First-principles data

Compound, Space group, Case, Method, Result
Zr-Ag compound Zr3Ag, Pm-3m, "-1.5% biaxial strain in (001), no Poisson relaxation", EAM (force field), ΔE vs. the undeformed cell 6.544 meV atom⁻¹; half-trace of the in-plane stress tensor (compression negative) -3.329 GPa
wurtzite magnesium telluride, -, (0001)-plane biaxial strain: +1.5%, PBEsol, conduction-band effective mass 0.16 m0